First-principles data

Crystal; Case; Functional; Result
Si₂N₂O; recoil event initiated on the silicon sublattice, sinoite structure (c < b < a), 3 N and 1 O neighbours, 200-atom cell, 0 K, knock-on about 3° from [100], 59° from a bonded-neighbour direction, line of flight 1.5 Å from the N atom 0.9 Å ahead; r2SCAN molecular dynamics; "peak displacement of the struck atom (11.9 eV recoil) 1.96 Å; peak displacement of the struck atom (14.3 eV recoil) 2.21 Å; peak displacement of the struck atom (17.2 eV recoil) 2.53 Å; peak displacement of the struck atom (20.6 eV recoil) 3.09 Å; peak displacement of the struck atom (24.8 eV recoil) 3.94 Å; peak displacement of the struck atom (29.7 eV recoil) 4.34 Å"
WS₂; recoil event initiated on the tungsten sublattice, 2H polytype, bonded to 6 S, 150-atom supercell at 0 K, r2SCAN+rVV10 lattice, recoil along [-1 0.52 0.48 0.11], 36° off a bond direction, passing 0.9 Å from the W atom 3.0 Å ahead; r2SCAN molecular dynamics; "peak displacement of the struck atom (6.91 eV recoil) 0.86 Å; peak displacement of the struck atom (11.9 eV recoil) 1.19 Å; peak displacement of the struck atom (17.2 eV recoil) 1.76 Å; peak displacement of the struck atom (20.6 eV recoil) 1.91 Å; peak displacement of the struck atom (24.8 eV recoil) 2.08 Å; peak displacement of the struck atom (29.7 eV recoil) 2.41 Å"